the NbWO4(001) surface [No. 60] was studied in r2SCAN, where its surface formation energy equals 1.26 J/m^2.

Zn2MnFe3O8 [No. 12] was studied in r2SCAN+U (remark: the magnetic order is undecided), where its largest atomic magnetic moment equals 4.01 Bohr magnetons, its magnetisation μ0M equals 0.85 T and its magnetic energy difference ΔE = E_other − EFM (lowest-energy other order) equals -20 meV per magnetic atom.